With ωB97M-V/C-PCM//B3LYP-D4, we obtain for Si–Cl bond scission in SiH3-Cl by F⁻(aq) (3 additional explicit H₂O, etchant at 1 mol L⁻¹, associative reaction path) (remark: this method missed its lab check) a ΔG_RC relative to isolated reactants (T = 25 °C) of 32.3 kJ mol⁻¹, a ΔG(separated reactants → intermediate adduct) at 25 °C of -42.0 kJ mol⁻¹ and a ΔG(separated reactants → product complex) at 25 °C of -57.0 kJ mol⁻¹. With DD-r²SCAN, we obtain for the boron interstitial in baddeleyite-type hafnium oxide (total spin moment of 1 μB in the -2 charge state and 0 μB in the -3 charge state, with a metastable structure in the -3 charge state) (remark: one charge is never the lowest (negative U); such values missed their lab check) an E_em^vert (e⁻ capture, initial q = -2) of 0.18 eV and a vertical photoionization energy for electron emission from charge state -3 of 2.26 eV. Calculations on the gas-phase dissociative electron attachment e⁻ + Zr(NEt2)2 → Zr(NEt2) + NEt2⁻ with ωB97M-V//ωB97X-D3(BJ) (remark: not checked against measurements; a ground state's spin is unsure; spin-contaminated) yield a thermodynamic threshold energy at 0 K of 3.12 eV. With PBEsol, we obtain for polar orthorhombic (Pca21) HfO2 with Y on 12.5% of the cation sites and compensating vacancies on 3.12% of the O sites, with the dopants filling adjacent cation planes in turn, normal to the polar phase's a axis (stress-free, Hf28Y4O62 cell) (remark: not checked against measurements) a mean optical dielectric constant of 4.98. Calculations on Ti on the Al site at the 180° domain boundary on the (10-10) plane in wurtzite AlN (IDB* zigzag wall, q = +1, 93 Å² of wall per defect) with LDA on r²SCAN+rVV10 geometries (remark: not checked against measurements; uncorrected for its images' field, which can attract the wall) yield an E_bind (defect–wall, positive when attractive) of 0.070 eV and a magnitude of the energy change of the defect from one domain to the other of 0.000 eV. With rev-vdW-DF2 on r²SCAN+rVV10 geometries, we obtain for one Ne atom on free-standing monolayer h-BN with a four-atom hole (one N and its three neighbours) whose 6 rim atoms are replaced by O (remark: r2SCAN+rVV10 missed its lab check on the few such cases measured) an energy of physisorption (negative if energetically favourable) of -0.041 eV. With harmonic transition-state theory on RPBE//rev-vdW-DF2, we obtain for CH3CH* dissociation to CH2CH* + H* on the NiAl(110) surface exposing both Al and Ni a log10 of the rate constant of the forward reaction in s⁻¹ at 200 °C of 5.7, a log10 of the rate constant of the forward reaction in s⁻¹ at 300 °C of 6.9, a log10 of the rate constant of the forward reaction in s⁻¹ at 400 °C of 7.7 and a lg(k_rev/s⁻¹) at 300 °C, site-normalised, unit coverages of 7.3. Calculations on the oxygen interstitial in zinc-blende gallium arsenide [F-43m, #216] (net charge -2 e) with PBEsol yield a distance between O and its 4 nearest Ga neighbours of 2.08 Å, a k_stretch(O–Ga) for the 4 nearest Ga atoms of 2.3 eV/Å², a distance between O and its 6 nearest As neighbours of 2.98 Å and a k_stretch(O–As) for the 6 nearest As atoms of 2.1 eV/Å². Calculations on an isolated P⁰–W⁰ atom pair (lowest potential curve found, separated-atom asymptote set to zero) with scalar-relativistic LDA (remark: not checked against measurements; lacks spin-orbit coupling, which matters here) yield an interaction energy ΔE_int at 0.9 Å of 188.4 eV, an interaction energy ΔE_int at 1 Å of 117.0 eV, an interaction energy ΔE_int at 1.1 Å of 73.16 eV, an interaction energy ΔE_int at 1.2 Å of 45.91 eV, an interaction energy ΔE_int at 1.3 Å of 27.76 eV and an interaction energy ΔE_int at 1.4 Å of 15.97 eV. With r²SCAN, we obtain for polar orthorhombic HfO2 (space group Pca2_1) with 12.5% of the cations replaced by Sc and 6.25% of the anions replaced by F (stress-free, one Hf28Sc4O60F4 SQS, monodomain, 1 = long axis, 3 = polarization direction with fluorite as the nonpolar reference) (remark: not checked against measurements) an e33 piezoelectric coefficient of -1.08 C/m², an e31 piezoelectric coefficient of -1.70 C/m², an e32 piezoelectric coefficient of -1.38 C/m², an e15 piezoelectric coefficient of -0.33 C/m² and an e24 piezoelectric coefficient of 0.50 C/m². With r²SCAN ΔSCF on r²SCAN+rVV10 geometries, we obtain for a C atom (in CO; bonded to O, and to O and Ir of the surface) of reacted dicobalt hexacarbonyl tert-butylacetylene (split into C10H10Co2O4 (on Ir), CO (on Ir and O) and CO2 (with O from the slab, with no bond to the surface)) on Ir(111), with a quarter layer of O in fcc hollows (2×2) (coverage 0.98 per nm²) (remark: its lab check passed, but had no case like this; other products may be lower) a C 1s core-electron binding energy (CEBE) from E_F on a scale anchored to one measured line of 286.20 eV. Calculations on a pair of neutral P atoms in vacuum (lowest electronic state found, head-on collision, vs. center-of-mass energy) with scalar-relativistic CCSD(T) (remark: not checked against measurements) yield a distance of closest approach at 1 eV of 1.491 Å, a distance of closest approach at 3 eV of 1.445 Å, a distance of closest approach at 10 eV of 1.333 Å, a distance of closest approach at 30 eV of 1.158 Å, a distance of closest approach at 100 eV of 0.879 Å and a distance of closest approach at 300 eV of 0.626 Å. Calculations on hydroxylated anatase TiO2(001) at 4.7 terminal OH per 100 Å² after adsorbing 6.2 HF per 100 Å² (surface area of 1.28 nm² per cell) with r²SCAN+rVV10 (remark: a rebuilt layer, which a real surface needn't reach; from a provisional projection) yield an average ICOHP of the F-Ti bonds for added F coordinated to 2 Ti of -3.27 eV and a mean F-Ti bond order (ICOBI) for added F bonded to 2 Ti of 0.37. Calculations on an O atom (bonded to 2 Ga and 1 Zn; 3.42 Å from the defect) at interstitial H (charge -1; as H on metal; nearest metals Ga at 1.6 Å, Zn at 2.1 Å, Ga at 3.2 Å, Zn at 3.4 Å and In at 3.7 Å) in amorphous InGaZnO4 of low density (4.75 g/cm³) with r²SCAN (remark: such values missed their lab check; a learned potential made the glass; usually not the lowest form at this charge) yield a ¹⁷O quadrupolar coupling constant C_Q of 4.61 MHz and an asymmetry parameter η of the electric field gradient tensor of 0.67. With CCSD(T)//ωB97X-D3(BJ), we obtain for the gas-phase electron-impact dissociative ionization e + SnH2(OH)2 → SnH(OH)2⁺ + H + 2e (remark: not checked against measurements) a thermodynamic threshold energy at 0 K of 10.76 eV. Calculations on a free-standing 1.69 nm thick (111) film of PtAl [P2_13, #198] (Pt-terminated upper face with the next Al layer 0.87 Å below the cut, dissimilar lower face, 24 atomic layers, I ∥ [1-21] at 300 K) with PBEsol on rescaled r²SCAN geometries (remark: not checked against measurements) yield a ballistic-limit G/W of 4.22 G₀/nm, an area-normalized ballistic conductance of 0.194 ×10¹⁵ S/m², a per-area ballistic conductance ratio (G/A)/(G/A)_bulk of 0.937 and a bulk-normalized conductivity (CRTA, same τ as bulk) of 0.486.